Formula & Space group & System & Theory & d(Co–Co) (most elongated Co–Co bond, shear strain γ = 0%) [Å] & d(Co–Co) (most elongated Co–Co bond, shear strain γ = 1.4%) [Å] & d(Co–Co) (most elongated Co–Co bond, shear strain γ = 3.5%) [Å] & d(Co–Co) (most elongated Co–Co bond, shear strain γ = 7%) [Å] & d(Co–Co) (most elongated Co–Co bond, shear strain γ = 8.8%) [Å] & d(Co–Co) (most elongated Co–Co bond, shear strain γ = 9.7%) [Å] \\
\hline
Co & P6$_3$/mmc & shear plane (10-10), shear direction [0001], remaining stresses zero & GGA-PBEsol & 2.439 & 2.456 & 2.485 & 2.548 & 2.592 & 2.623 \\